TaNbC2 (#44) / SevenNet-0 (machine-learned potential) / wavenumber of the lowest-lying optical phonon at the Brillouin zone centre (negative if imaginary) 140.8 cm-1
PbZnSSe (P3m1) / PET-MAD-S 1.6 (machine-learned potential) / wavenumber of the lowest-lying optical phonon at the Brillouin zone centre (negative if imaginary) -33.92 cm-1
Sb2Te3 (#166), +2% biaxial strain parallel to (0001) / PET-MAD-S 1.6+D3(BJ) (machine-learned potential) / wavenumber of the lowest-lying optical phonon at the Brillouin zone centre (negative if imaginary) 50.28 cm-1
CsCl-type CoGa, uniaxial strain ∥ [110]: -3.6% / AM05 / wavenumber of the lowest-lying optical phonon at the Brillouin zone centre (negative if imaginary) 237.7 cm-1